## Li2BiSe2Br in R3m, #160
DFT (r2SCAN) results
calculated density: 4.87 g/cm3
decomposition energy (negative if stable): 6 meV/atom
energy of cohesion: 3.09 eV/atom

## mercury gallium telluride in Cmc21, #36
DFT (r2SCAN) results
mean atomic volume: 32.8 Å^3/atom

## PmErIn2Te4 in R-3m
DFT-PBEsol results
isochoric thermal pressure coefficient γ_V at 300 K calculated with PBEsol: 1.96 MPa/K
PBEsol adiabatic pressure derivative of temperature (∂T/∂p)_S at 300 K: 14.3 K/GPa

## Zr2TaC3 in P-3m1, #164
DFT-PBEsol results
e-ph-limited resistivity at 300 K, minimised over current direction: 16.76 μΩ-cm
electrical resistivity anisotropy ratio (max/min): 1.16
Ziman resistivity ρ_e-ph at T = 77 K: 1.72 μΩ-cm
temperature coefficient of resistivity (TCR) due to electron-phonon scattering at 300 K: 0.47 % per K
Drude scattering time τ at 300 K: 10.1 fs
PBEsol plasma energy: 5.13 eV

## lithium hexafluoroniobate in R-3, #148
DFT (r2SCAN) results
computed min. direct gap: 6.17 eV

## perovskite sodium zinc fluoride
DFT (r2SCAN) results
calculated density: 4.18 g/cm3
decomposition energy (negative if stable): -14 meV/atom
energy of cohesion: 3.81 eV/atom

## Rb2W4O13 in P2
DFT (r2SCAN) results
mean atomic volume: 15.5 Å^3/atom

## LaPd2B2C in I4/mmm, #139
linear response in PBEsol results
EPC constant λ: 0.46

## Sr2CaNbSb3O in Pnma, #62
DFT (r2SCAN) results
net magnetization: 0.00 Bohr magnetons per atom

## cubic thallium manganese chloride
r2SCAN+rVV10 results
maximum eigenvalue of the hole effective-mass tensor: 2.56 m₀
energy separation between the highest and second-highest valence bands at the VBM k-point: 0.00 eV
smallest splitting between the lowest and next conduction bands near the conduction band minimum: 0.14 eV
closest approach in energy of the top valence band to the next lower band around the VBM: 0.00 eV

## RbPt2Se3 in R-3m
r2SCAN+rVV10 results
net magnetization: 0.00 Bohr magnetons per atom

## CsRh3PbS2 in R-3m, #166
DFT-PBEsol results
mean atomic volume: 25.8 Å^3/atom

## NaPtSb in F-43m, #216
DFT (r2SCAN) results
calculated density: 8.66 g/cm3
decomposition energy (negative if stable): 187 meV/atom
energy of cohesion: 3.50 eV/atom
density of states at the Fermi level: 0.52 per eV per atom

## La2ZnGe6 in Amm2
DFT (r2SCAN) results
calculated density: 6.50 g/cm3
decomposition energy (negative if stable): 107 meV/atom
energy of cohesion: 4.06 eV/atom
density of states at the Fermi level: 0.30 per eV per atom

## barium hydride iodide in P4/nmm, #129
DFT-PBEsol results
orientation-averaged dn/dp: 29.59 10⁻³ per GPa
maximum stress-optic constant C: 12.57 per TPa
max. AOFM for longitudinal acoustic waves: 45.79 10⁻¹⁵ s³/kg

## Na3BH4 in I-4m2
DFT (r2SCAN) results
heat of formation: -0.22 eV/atom

## K2PdTe2 in Immm, #71
DFT (r2SCAN) results
clamped-ion dielectric permittivity ε(∞): 6.79

## Li6MgTiN4 in I-4
DFT (r2SCAN) results
net magnetization: 0.00 Bohr magnetons per atom

## BaCdGeS4 in I-4, #82
DFT (r2SCAN) results
mean atomic volume: 26.9 Å^3/atom

## KBr2Cl in P21/m
DFT (r2SCAN) results
clamped-ion dielectric permittivity ε(∞): 4.09
minimum optical phonon frequency at q = 0: 32 cm⁻¹
highest zone-centre phonon wavenumber with the longitudinal-optical (LO) correction: 247 cm⁻¹

## perovskite calcium titanate in Pnma, #62
hybrid DFT (HSE06) results
remark: without LO-TO splitting
highest Γ-point phonon frequency: 834 cm⁻¹

## KTiPSe5 in C2/m, #12
r2SCAN+rVV10 results
computed E_P at the smallest direct gap: 0.10 eV

## indium arsenate in I-4, #82
DFT (r2SCAN) results
mean atomic volume: 18.9 Å^3/atom

## zirconium dichloride in C2/m, #12, temperature: 600, bands: hse06, doping: 20
Boltzmann transport at a constant relaxation time (r2SCAN's bands fitted to HSE06's, with spin-orbit coupling) results
S (n-type, 10²⁰ cm⁻³, 600 K, constant τ): -342 μV/K
conductivity effective mass at an electron concentration of 10²⁰ cm⁻³ and 600 K: 0.74 m₀
N_v*K* for electrons (n = 10²⁰ cm⁻³, T = 600 K): 9.4
maximum n-type power factor at 600 K (τ = 10 fs): 80.8 μW/(cm K²)
n-type PF_max (best axis, 600 K, τ = 10 fs): 242.5 μW/(cm K²)
n-type power factor anisotropy at 600 K (best-axis peak over worst-axis value at the same doping): 973.7